Computed values

r2SCAN-D4/SMD//B3LYP-D4 with 12 explicit outer waters predicts that the loss of H⁺ from [Ba(NO₃)(H₂O)₈]⁺ to give [Ba(NO₃)(OH)(H₂O)₇] in water (ligand, in any protonation state: nitrate) (remark: the same calculation in ωB97M-V/SMD missed its lab check; the method's mean absolute error on like measurements is 2.6 log units) has a pKa at 25 °C of 16.1.

HSE06 hybrid DFT predicts that Re on the Ga site in monoclinic gallium oxide (at the Ga site with 4 O neighbors (average distance 1.84 Å), spin moment 0 μB in the +4 charge state and 1 μB in the +3 charge state, with the +3 charge state in a metastable structure) (remark: one vibration describes it poorly; such values missed their lab check) has a Huang Rhys factor (charge +4, from the geometry of charge +3) of 51, an effective phonon energy (charge +4, along the +4/+3 configuration coordinate) of 21 meV, a Huang Rhys factor (charge +3, from the geometry of charge +4) of 86, an effective phonon energy (charge +3, along the +4/+3 configuration coordinate) of 16 meV and an emission width at 0 K (electron capture at charge +4) of 0.40 eV.

HSE06 hybrid DFT gives a Si vacancy defect near the (001) Si/Si₂N₂O interface (depth 0.9 Å in Si (interface 1), 2 N + 2 Si coordination) (remark: one site in one model) a net spin moment (charge state -3) of 1 μB, a shortest distance across the vacancy, N-N (charge state -3) of 2.93 Å and a largest Hirshfeld spin of one atom, on Si (charge state -3) of 0.33 μB.

r2SCAN molecular dynamics gives one impact of a neutral 25 eV H atom on ML WSe₂ (perpendicular impact 0.1 Å from the topmost W atom, incidence line passing top-layer Se atoms at 1.84 Å and 1.87 Å, substrate T = 0 K, depth referenced to the highest host atom, negative values above it) (remark: one trajectory, not a mean) a depth of the projectile (at 5.4 fs) of 0.85 Å, a depth of the projectile (at 6.5 fs) of 0.47 Å, a depth of the projectile (at 7.4 fs) of -0.14 Å, a depth of the projectile (at 8.3 fs) of -0.75 Å, a depth of the projectile (at 10.2 fs) of -1.96 Å and a depth of the projectile (at 11.1 fs) of -2.57 Å.

HSE06 hybrid DFT predicts that Cl-doped amorphous In-Zn-O (one Cl_O, In:Zn = 1:2) (at an O site with original bond lengths of 1.92, 1.99 and 2.08 Å (Zn–O) and 2.10 Å (In–O)) (remark: a learned potential made the glass; not checked against measurements; one site in one model) has a Fermi level, counted upwards from the conduction band minimum, at which the ion takes two electrons and parts into a neutral O vacancy and a distant ion (charge +1) of 0.57 eV.

RPBE gives the In atom at the Σ3 twist boundary on the (110) plane of bcc Mo (0.84 nm² per solute atom) (remark: the same calculation in r2SCAN missed its lab check) a segregation energy from a substitutional site in bulk Mo (negative if bound) (most stable site) of -0.11 eV.

r2SCAN meta-GGA gives a C–La defect pair (C(O)–La(Hf)) in baddeleyite-type hafnium oxide (at the O site with 3 Hf neighbors (average distance 2.08 Å), spin moment 2 μB in the +1 charge state and 1 μB in the 0 charge state, with the 0 charge state in a metastable structure) (remark: it has rearranged away from the named sites; one charge is never the lowest (negative U); this method missed its lab check) a transition level above valence band (+1/0) of 2.31 eV and a transition level below conduction band (+1/0) of 2.28 eV.

LAK on r2SCAN geometries predicts that a Ga atom (bonded to 4 O; 3.67 Å from the defect) at interstitial H (charge -1; as a hydroxyl; nearest metals Ga at 2.4 Å, Ga at 2.7 Å, In at 2.7 Å, Ga at 2.8 Å and In at 3.2 Å) in amorphous In-Ga-O with In:Ga = 1:5 (remark: such values missed their lab check; a learned potential made the glass; it may ionize in a larger cell; metals trap two of the electrons, and in HSE06 such forms are almost never as stable as charge +1) has a quadrupole coupling C_Q of ⁷¹Ga of 32.3 MHz.

r2SCAN meta-GGA gives ZnTe (F-43m) with Sb on 6.25% of the Te sites (1.1×10²¹ cm⁻³) (periodic array of neutral dopants, at the undoped r2SCAN+rVV10 lattice, site symmetry -43m) (remark: not checked against measurements) a mean nearest-neighbor distance of Sb of 2.570 Å, a displacement of Sb from the lattice site of 0.00 Å and a mean nearest-neighbor distance of the replaced atom in the undoped host of 2.633 Å.

HSE06 on r2SCAN geometries gives an O atom (bonded to 3 In at 2.07 to 2.20 Å) in amorphous In-Zn-O with In:Zn = 5:1 (melt-quench model no. 7, without defects) (remark: such values missed their lab check; a learned potential made the glass; the sign means little, as η is near 1) a quadrupole coupling C_Q of ¹⁷O of 3.43 MHz.

rev-vdW-DF2 gives an ordered monolayer of the carboxylic acid C8H8O2 (R-COOH → RCOO* + H*, R = benzyl, H* on a surface anion) on bare AlN(10-10) (2.59 molecules per nm², 2 per cell) (remark: this kind of calculation missed its lab check; such changes were mostly too negative) a change in work function on coating (the step in the vacuum level, with no band bending) of -1.42 eV.

r2SCAN meta-GGA gives interstitial H in amorphous InGaZnO4 of low density (5.53 g/cm³) (remark: a learned potential made the glass; not checked against measurements; in r2SCAN it would probably ionise first at some sites) a standard deviation over sites of the lowest single-hop barrier (charge -1, H moves among the metals) of 0.32 eV.

rev-vdW-DF2 gives NH3 adsorbed on Ru(0001) precovered with 1.9 Me-amd per nm² (1.59 nm² cell, Me-amd: N,N'-dimethylacetamidinate) (remark: this method missed its lab check on clean surfaces) an adsorption energy (negative if bound) of -0.94 eV.

HSE06 hybrid DFT predicts that Mn diffusing interstitially in θ-alumina (path: the lowest for long-range travel along one line, charge +2) (remark: not checked against measurements) has a migration barrier of 0.76 eV and a migration volume (positive if pressure raises the barrier) of 1.0 Å³.

HSE06 hybrid DFT gives Be on Si's site next to interstitial F in 4H-SiC (P63mc) (in its lowest form at each charge) (remark: the pair may not be bound; not checked against measurements) a relaxation volume (charge -3, Fermi level at the valence band top) of 9.1 Å³, a relaxation volume (charge -3, Fermi level at the conduction band bottom) of 8.1 Å³, a slope of the formation energy with tensile biaxial strain in the (001) plane (charge -3, Fermi level at the valence band top) of -145 meV/%, a slope of the formation energy with tensile strain under uniaxial stress along [100] (charge -3, Fermi level at the valence band top, minimum over orientations) of -73 meV/% and a slope of the formation energy with tensile strain under uniaxial stress along [100] (charge -3, Fermi level at the valence band top, maximum over orientations) of -50 meV/%.

r2SCAN meta-GGA gives an In atom (bonded to 5 O; to 6 O without the defect; 2.36 Å from the defect) at an O vacancy holding one H (charge -1; as H on metal; the missing O was bonded to 2 In and 2 Zn; nearest metals Zn at 1.8 Å, Zn at 1.9 Å, In at 2.4 Å, In at 3.1 Å and Zn at 3.5 Å) in amorphous In-Ga-Zn oxide (In:Ga:Zn = 2:1:3) (remark: not checked against measurements; a learned potential made the glass; the structure isn't a minimum in HSE06; it may ionize in a larger cell; metals trap two of the electrons, and in HSE06 such forms are almost never as stable as charge +1; without the cell's charged background, about 0.2 eV higher per unit of positive charge; with the core hole its sign may differ) an initial-state In 1s binding-energy shift (relative to its element's mean in the defect-free film) of 0.46 eV and an initial-state In 1s binding-energy shift (relative to the same atom without the defect) of 0.49 eV.